Cs<sub>3</sub>AlO<sub>3</sub> (space group C2/m)
functional: DFT (r2SCAN)
net moment: 0.00 μB per atom

calcite-type aluminum orthoborate (space group R-3c)
functional: BSE on r²SCAN
linear dichroism of the O K edge: 2.73 Mb
depth of the O K edge's first peak under the conduction band by the Bethe-Salpeter equation: 2.7 eV

Ru4TlSb9Te3 (space group R3)
functional: DFT (r2SCAN)
bulk modulus: 98 GPa

Sc<sub>2</sub>AsTe (space group R-3m)
functional: DFT (r2SCAN)
energy of formation: -1.53 eV per atom